{"formula": "Ta5SeS", "sg": "I4mm", "xc": "vdW-DF-cx", "crystallographic density D_x [g/cc]": 13.85, "decomposition energy (negative if stable) [meV atom⁻¹]": 16, "D(E_F) [per eV per atom]": 0.49}
{"formula": "In-Sn-Bi compound InSnBi", "sg": "Pnma", "xc": "DFT (PBEsol)", "cell volume per atom [Å^3/atom]": 29}
{"formula": "Sr-La-Zn compound SrLaZn10", "sg": "Pmmm", "xc": "r2SCAN meta-GGA", "crystallographic density D_x [g/cc]": 6.76, "decomposition energy (negative if stable) [meV atom⁻¹]": 10, "cohesion energy [eV/atom]": 2.00, "D(E_F) [per eV per atom]": 0.34}
{"formula": "orthorhombic LaTaO4", "xc": "G0W0 from r2SCAN, with spin-orbit coupling where it matters, at 300 K", "m*_DOS (electrons, G0W0) [m_0]": 4.47}
{"formula": "Ta-Be compound Ta2Be", "sg": "I4/mcm", "case": "(310) surface", "xc": "r2SCAN meta-GGA", "surface energy [J m-2]": 3.0}
{"formula": "Ac-Pt-Au compound Ac3Pt8Au", "sg": "R3m", "xc": "r2SCAN meta-GGA", "cell volume per atom [Å^3/atom]": 20}
{"formula": "Cd3Te2S", "sg": "Cmc2_1", "case": "temperature: 300", "xc": "Boltzmann equation in r2SCAN+rVV10", "r2SCAN BTE lattice thermal conductivity at 300 K, averaged over x, y and z [W m⁻¹ K⁻¹]": 2.97, "lattice contribution to the thermal conductivity along the least conducting axis at 300 K, calculated by solving the BTE with the r²SCAN functional [W m⁻¹ K⁻¹]": 2.85, "r2SCAN Boltzmann-transport lattice thermal conductivity anisotropy (highest/lowest direction) at 300 K": 1.11, "mean phonon Γ/ω at 300 K (r2SCAN BTE) [%]": 2.41, "wave-like tunneling fraction of the lattice thermal conductivity at 300 K from the Boltzmann transport equation with r2SCAN [%]": 3.15}
{"formula": "Cu2GeTeSe2", "sg": "Cmc2_1", "xc": "HSE06+D3", "E_f [eV/atom]": -0.2}
{"formula": "lithium titanium oxide LiTi3O6", "sg": "Cm", "case": "(100) surface", "xc": "r2SCAN meta-GGA", "surface energy [J m-2]": 1.0}
{"formula": "Pd-Sn compound Pd2Sn", "sg": "Pnma", "xc": "r2SCAN meta-GGA", "bulk elastic modulus [GPa]": 144}
{"formula": "ScHf2Sb", "sg": "P42/mmc", "xc": "DFT (PBEsol)", "elastic shear modulus [GPa]": 38, "modulus of elasticity [GPa]": 102}
{"formula": "SrZnB2O5", "sg": "C2", "xc": "r2SCAN meta-GGA", "bulk elastic modulus [GPa]": 68}
{"formula": "Ag2GaBS4", "sg": "I-4", "xc": "r2SCAN meta-GGA", "r2SCAN phonon thermal conductivity in the a direction at 300 K from Boltzmann transport theory [W m⁻¹ K⁻¹]": 1.01, "lattice thermal cond. κ_latt ∥ b (T = 300 K, r2SCAN, Boltzmann eq.) [W m⁻¹ K⁻¹]": 1.01, "c-axis phonon thermal conductivity κ_ph at T = 300 K (Boltzmann transport equation, r²SCAN meta-GGA) [W m⁻¹ K⁻¹]": 0.77, "cutoff MFP giving half of the total lattice thermal conductivity at 300 K by the BTE with the r2SCAN meta-GGA [nm]": 6.7, "direction-averaged phonon thermal conductivity of the isotopically pure crystal at 300 K from the Boltzmann transport equation with r2SCAN [W m⁻¹ K⁻¹]": 0.94, "four-phonon contribution to the total scattering rate of heat-carrying phonons at 300 K (BTE, r2SCAN) [%]": 27.0}
{"formula": "Sc-Au-In compound ScAu2In", "sg": "Fm-3m", "xc": "isotropic Eliashberg theory in r2SCAN", "superconducting T_c within the isotropic approximation to Eliashberg theory [K]": 1.4, "experimental value": "ScAu2In (CsCl type, Pm-3m): superconducting temperature = 3.02 K"}
{"formula": "Ca(OH)I", "sg": "P63mc", "xc": "HSE06+D3", "theoretical band gap E_g [eV]": 4.5}
{"formula": "Sr(SH)I", "sg": "P6_3mc", "xc": "an optimally tuned hybrid (PBE-based, with a spin-orbit correction)", "theoretical lowest direct band gap minus fundamental band gap from the optimally tuned hybrid [eV]": 0.13}
{"formula": "sodium tantalum sulfide NaTaS5", "sg": "P2_1/c", "case": "(101) surface", "xc": "r2SCAN meta-GGA", "surface energy [J m-2]": 0.2}
{"formula": "technetium silicide Tc5Si3", "sg": "I4/mcm", "xc": "r2SCAN meta-GGA", "E_f [eV/atom]": -0.4}
{"formula": "ScTe5", "sg": "Cmcm", "xc": "r2SCAN+rVV10", "E_f [eV/atom]": -0.5}
{"formula": "Pd-Zn-Al compound Pd4ZnAl3", "sg": "R3", "xc": "r2SCAN meta-GGA", "minimum plasma energy ħω_p over all directions [eV]": 5.50, "max. eigenvalue of the ω_p tensor [eV]": 5.61, "a-axis plasma frequency [eV]": 5.61, "b-axis plasma energy ħω_p [eV]": 5.61, "intraband plasma frequency for c-axis polarisation [eV]": 5.50, "square root of the Fermi-surface average of v_F² [10⁵ m/s]": 6.48}
{"formula": "maximum microcline (KAlSi3O8)", "xc": "r2SCAN meta-GGA", "E_f [eV/atom]": -3.0, "experimental value": "formation enthalpy = -3974.6 kJ/mol, or -3.1688 eV/atom (microcline, 298.15 K)"}
{"formula": "strontium platinum germanide SrPtGe", "sg": "Pnma", "xc": "r2SCAN meta-GGA", "net spin moment [μB/atom]": 0.0}
{"formula": "Bi2OS2", "sg": "C2/m", "xc": "strained cells' stresses (r2SCAN+rVV10)", "longitudinal elastic constant supplied to AMSET [GPa]": 55}
{"formula": "NaSH", "sg": "P2_1/m", "xc": "r2SCAN meta-GGA", "E_f [eV/atom]": -0.8, "experimental value": "NaSH (R-3m): formation enthalpy = -56.5 kcal/mol (298 K)"}
{"formula": "AgIn3As2S2", "sg": "P-4m2", "xc": "TASK", "theoretical band gap E_g [eV]": 0.9}
{"formula": "indium titanium nitride In2Ti5N3", "sg": "R-3m", "xc": "anisotropic Eliashberg theory in r2SCAN", "T_c (anisotropic Eliashberg, r2SCAN, any SOC correction included) [K]": 4.8}
{"formula": "Sc5In3", "sg": "P63/mcm", "xc": "Meep, on r2SCAN", "wire-grid polarizer extinction ratio at 365 nm [dB]": 17.9, "wire-grid polarizer transmittance at 365 nm [%]": 64}
{"formula": "YInSe2", "sg": "R-3m", "xc": "r2SCAN meta-GGA", "cell volume per atom [Å^3/atom]": 29}
{"formula": "cesium telluride Cs2Te3", "sg": "Cmc2_1", "xc": "HSE06 hybrid DFT", "theoretical band gap E_g [eV]": 1.2}
{"formula": "BaAl2O(BO3)2", "sg": "R32", "xc": "r2SCAN meta-GGA", "elastic shear modulus [GPa]": 29, "modulus of elasticity [GPa]": 80}
{"formula": "Ge2SiS6", "sg": "C2/c", "xc": "perturbation theory (r2SCAN)", "ε_inf specified in the AMSET settings": 5.4}
{"formula": "ZnAlSbTe", "sg": "R3m", "case": "temperature: 300, mass of: Al, mass: 68.0", "xc": "Boltzmann equation in r2SCAN, with Al's mass set to 68", "wave-like tunneling fraction of the lattice thermal conductivity at 300 K from the Boltzmann transport equation in r2SCAN with the mass of one element altered [%]": 0.30, "r2SCAN BTE 4ph share of heat-carrying phonon scattering at T = 300 K with mass substitution on one element [%]": 14.1, "phonon mean free path at 50% cumulative lattice thermal conductivity at 300 K (BTE, r2SCAN, one element's mass changed) [nm]": 110.4, "BTE-calculated LTC along the a axis at 300 K using r2SCAN with one element assigned a different mass [W m⁻¹ K⁻¹]": 15.06, "r2SCAN lattice thermal conductivity κ_lat in the b direction at 300 K from the Boltzmann transport equation with one element's mass altered [W m⁻¹ K⁻¹]": 15.06, "c-axis lattice thermal conductivity at 300 K from the Boltzmann transport equation in r2SCAN with the atomic mass of one element altered [W m⁻¹ K⁻¹]": 15.10}